Computed values

bare Mo(110) vs. amorphous Si3N4, NH2 and NH densities 4.3 and 4.3 nm⁻², initial uptake of MoCl5 after the inhibitor aniline (100 Pa; a full layer wherever it stays), precursor pressure of 10 Pa | transition-state theory on optB88-vdW//r2SCAN+rVV10 (no better than guessing on published processes) (remark: r2SCAN+rVV10 missed its lab check on sticking probabilities; first steps on ideal surfaces, not a film's selectivity; one patch of a glass that a learned potential made; the limits are for a further step that takes 1 s or no time; the slab has a lower form; this approach missed its lab check on selectivity; uptake on Si3N4 may be too high) | lower bound on the uptake rate on Mo(110) relative to that on Si3N4 at 400 °C, as log10 -1.4 | upper limit of log10 of the uptake rate on Mo(110) over that on Si3N4 at 400 °C 0.0